{"compound": "La2LiNbO6", "space_group": "P2_1/c", "system": "under +4.5% shear between [001] and [010]", "method": "r2SCAN", "strain energy per atom [meV per atom]": 5.471, "shear component of the stress tensor [GPa]": 3.012}
{"compound": "boron monosulfide (BS)", "space_group": "Fm-3m", "method": "LDA", "mean atomic volume [Å³ per atom]": 10.1}
{"compound": "Ag4GeS6Si", "space_group": "Cm", "method": "HISS", "mean atomic volume [Å³ per atom]": 21.7}
{"compound": "strontium aluminosilicate (SrAl2Si2O8)", "space_group": "P-3", "method": "r2SCAN", "formation energy [eV per atom]": -3.31}
{"compound": "Rb2MnF5Br", "space_group": "I4mm", "method": "PBEsol+U", "calculated band gap [eV]": 1.46}
{"compound": "Ca2Ga4Sr", "space_group": "Immm", "system": "ε_biax = +1.2% in the (001) plane", "method": "PET-OMAD-S (machine-learned potential)", "lowest optical-branch frequency at the BZ center (negative for an imaginary mode) [cm^-1]": 66.27}
{"compound": "AsGa4In2N4Sb", "space_group": "C2", "method": "PBEsol", "density of states within about 0.4 eV of the Fermi energy [states/eV per atom]": 0.237, "Γ-point frequency of the computational cell's topmost phonon branch [cm^-1]": 693.5}
{"compound": "Au3Hf2Pd", "space_group": "P4mm", "method": "HSE06", "density of states within about 0.2 eV of the Fermi energy [states/eV per atom]": 0.204}
{"compound": "COTa2", "space_group": "P4/mmm", "method": "rev-vdW-DF2", "lowest optical-branch frequency at the BZ center (negative for an imaginary mode) [cm^-1]": -149.5}
{"compound": "Ag3CeBi2", "space_group": "P-3m1", "method": "mTASK", "largest local spin magnetic moment μ_spin [Bohr magnetons]": 1.029}
{"compound": "HfPt2S2Se4", "space_group": "C2/m", "method": "LDA", "remark": "doubtful: the gap is so narrow that the bands may be inverted", "average electron effective mass [m0]": 0.58}
{"compound": "beta-cristobalite silica", "space_group": "I-42d", "measured": "SiO2 (quartz, P3121): refractive index 1.5418 (at 656.3 nm, 293 K); SiO2 (α-quartz, P3121): exciton binding energy 0.6 eV (single crystal, approximate, absorption edge minus first exciton peak)", "method": "HSE06+BSE", "lowest direct exciton binding energy [eV]": 1.321, "BSE refractive index at 589 nm": 1.522}
{"compound": "BaCo2F6", "space_group": "P-31m", "system": "+1.6% uniaxial strain along [11-20]", "method": "PBEsol", "net magnetic moment μ [μB/atom]": 0.67}
{"compound": "CuPtRhTa", "space_group": "F-43m", "method": "OFR2", "density of states within about 0.2 eV of the Fermi energy [states/eV per atom]": 0.737, "average Fermi velocity [10⁵ m/s]": 3.692}
{"compound": "ordered PtSe0.75S1.25", "space_group": "P3m1", "method": "rVV10", "density of states within about 0.4 eV of the Fermi energy [states/eV per atom]": 0.191, "Hill shear modulus [GPa]": 34.04, "Hill-averaged Young's modulus [GPa]": 84.16, "elastic stiffness c11 [GPa]": 178.8, "elastic stiffness c12 [GPa]": 55.52, "elastic stiffness c13 [GPa]": 32.44}
{"compound": "Au2Ge3Pd2SiSr2", "space_group": "C2", "method": "r2SCAN", "mean atomic volume [Å³ per atom]": 20.2}